LDA on r2SCAN+rVV10 geometries predicts that a vacuum-separated HfO2 (101) slab containing 6 cation planes and constructed from the non-centrosymmetric orthorhombic structure (space group Pca2_1) (polar axis c, with 3 H2O taken up on each face and 1 × (H⁺ taken off on the positive face and H⁺ added on the negative face) per 36 Å² cell) (remark: not checked against measurements) has a surface energy (mean of both faces, relative to the crystal and free H2O at 0 K) of -0.47 J/m2, an energy relative to the bulk monoclinic (P21/c) phase and free H2O at 0 K of -127.7 meV per cation, an energy of the crystal that it was cut from relative to the bulk monoclinic (P21/c) phase of 48.6 meV per cation and an energy change from the bare film (per cell, taking up H2O, negative if favorable) of -12.082 eV. LDA on r2SCAN+rVV10 geometries gives a vacuum-separated ZrO2 (010) slab containing 6 cation planes and constructed from the non-centrosymmetric orthorhombic structure (space group Pca2_1) (polar axis c, in-plane lattice relaxed, with areas as cut, bare) (remark: not checked against measurements) a surface energy (mean of both faces) of 1.93 J/m2, an energy relative to the bulk monoclinic (P21/c) phase of 577.1 meV per cation, an energy of the crystal that it was cut from relative to the bulk monoclinic (P21/c) phase of 40.1 meV per cation and a magnitude of the difference between its faces' vacuum levels of 0.00 eV. one-shot HSE06 on r2SCAN+rVV10 orbitals and geometries gives a freestanding (201)-oriented antipolar Pbca Hf0.5Zr0.5O2 thin film with a thickness of 5 cation layers (indexed on a 10.0 × 5.2 × 5.1 Å cell, Hf and Zr in alternate planes, bare) (remark: not checked against measurements; it may have no barrier to the lower form; only metastable) a surface energy (mean of both faces) of 1.51 J/m2 and an energy relative to the bulk monoclinic (P21/c) phase of 757.5 meV per cation. r2SCAN+rVV10 gives an isolated MgO(100) slab of 6 cation planes built from the B1 (Fm-3m) phase (bare) (remark: not checked against measurements) a surface energy (mean of both faces) of 1.28 J/m2, an energy relative to the bulk rock salt (Fm-3m) phase of 233.9 meV per cation and a magnitude of the difference between its faces' vacuum levels of 0.01 eV.